Computed values

Q: What does MACE-MPA-0 (machine-learned potential) give for Zr₃NbC₂N₂ in R3̄m?
A: The shear modulus (Hill average) is 156.9 GPa, the Young's modulus (Hill average) is 395.1 GPa, the elastic constant C11 is 472.7 GPa, the elastic constant C12 is 158.2 GPa, the elastic constant C13 is 192.2 GPa and the elastic constant C33 is 431.3 GPa.

Task: estimate the r2SCAN+D3(BJ)-ATM+SOC result for the Ta₂RuPt (100) surface in I4/mmm (8.1 Å thick film).
Answer: surface energy 3.2 J/m²

Q: What does r2SCAN+SOC give for Cu substituting for Au in Ti6PtAu in Pm-3 (1 in 4)?
A: The substitution energy is 1.6 eV.

Task: estimate the optB88-vdW result for FeCo₈Ni₃ in P3̄1m.
Answer: density of states within about 0.4 eV of the Fermi level 1.135 states/eV per atom, spin polarisation near the Fermi level -58.30 % and largest spin moment on one atom 2.504 μB

Task: estimate the r2SCAN+D4+SOC result for the In₆GaBi₂ (100) surface in C2/m (9.2 Å thick film).
Answer: density of states within about 0.2 eV of the Fermi level 0.481 states/eV per atom

Q: What does DFT-r2SCAN give for the Zr₂TiAl₃ (101̄0) surface in P6₃/mmc (4.7 Å thick film)?
A: The mean distance to the nearest neighbour is 2.738 Å, the distance between the film's outermost nuclei is 3.291 Å and the shortest distance between two atoms is 2.627 Å.

Task: estimate the r2SCAN+SOC result for a neutral native Ge interstitial (Geᵢ) in La₂Ni₂GeAs in P6̄m2 (supercell of 24 atoms).
Answer: density of states within about 0.4 eV of the Fermi level 0.527 states/eV per atom

Q: What does DFT-r2SCAN give for the neutral Zn vacancy (V_{Zn}) in Sr₂RuZnO₆ in I4/m (supercell of 40 atoms)?
A: The density of states within about 0.4 eV of the Fermi level is 0.324 states/eV per atom, the spin polarisation near the Fermi level is 90.74 %, the net spin moment of the cell is 6 μB and the largest spin moment on one atom is 0.983 μB.

Q: What does MS-PBEl give for Sb substituting for Nb (Sb_{Nb}) (site 2 of 2) in TaNb₂MoS₈ in P1 (site fraction 1/4)?
A: The density of states within about 0.4 eV of the Fermi level is 0.488 states/eV per atom.

Task: estimate the DFT (LDA) result for Zr substituting for Ca (Zr_{Ca}) in Ca₂Pd₃Zn in R3̄m (site fraction 1/8).
Answer: density of states within about 0.4 eV of the Fermi level 0.450 states/eV per atom

Q: What does DFT-r2SCAN give for the CaPtGeSi₂ (100) surface in I4mm (12.8 Å thick film)?
A: The density of states within about 0.2 eV of the Fermi level is 0.323 states/eV per atom.

Task: estimate the BEEF-vdW result for Ca₃Pd₂Sn₃ in C2/m (remark: doubtful: it includes the strain energy of another functional's geometry).
Answer: energy of formation -0.6 eV per atom

Task: estimate the optB88-vdW result for the CoAuIn₃ (112̄0) surface in P3m1 (6.7 Å thick film).
Answer: calculated band gap 0.0 eV

Task: estimate the MACE-MPA-0 (machine-learned potential) result for YAgSe₂ in P3m1.
Answer: volume 27 Å³ per atom

Q: What does mBEEF give for Ag₄Cu₅ in P3m1 (remark: doubtful: it includes the strain energy of another functional's geometry)?
A: The energy of formation is 0.1 eV per atom.

Task: estimate the HSE03 result for the SrAgZnSi₂ (100) surface in I4̄m2 (6.4 Å thick film).
Answer: work function 3.8 eV

Task: estimate the DFT (LDA) result for a neutral C antisite on the Si site (C_{Si}) (site 2 of 2) in MoSi₇C₈ in I4̄m2 (pure-element reservoirs, 32-atom supercell) (remark: doubtful: it includes the strain energy of another functional's geometry).
Answer: defect formation energy 4.5 eV

Task: estimate the MEAM (force field) result for Mn₂Fe₅Co in R3m.
Answer: elastic constant C44 36.50 GPa, Poisson's ratio (Hill average) 0.374, longitudinal speed of sound in a polycrystal 5.407 km/s, transverse speed of sound in a polycrystal 2.424 km/s and elastic Debye temperature 357.4 K

Q: What does DFT-r2SCAN give for a neutral Ge vacancy (site 2 of 3) in BaGe6 in P21/m (28-atom cell)?
A: The density of states within about 0.4 eV of the Fermi level is 0.243 states/eV per atom.

Task: estimate the rev-vdW-DF2 result for Al substituting for Sn (Al_{Sn}) (site 1 of 4) in Sn₄S₃SeTe₄ in P3m1 (site fraction 1/12).
Answer: density of states within about 0.4 eV of the Fermi level 0.351 states/eV per atom

Q: What does MACE-MPA-0 (machine-learned potential) give for Mg₂PtAg₃O₆ in C2/m?
A: The volume is 13 Å³ per atom.

Q: What does PET-OMat-S (machine-learned potential) give for Co₂Ni₅Ir in I4/mmm?
A: The volume is 11 Å³ per atom.

Task: estimate the DFT-PBEsol result for Na substituting for Co in PtCoO2 in R-3m (1 in 7).
Answer: substitution energy 0.7 eV

Task: estimate the DFT-HSE06 result for the BaZrF₆ (110) surface in Cmme (9.5 Å thick film).
Answer: surface energy 0.3 J/m²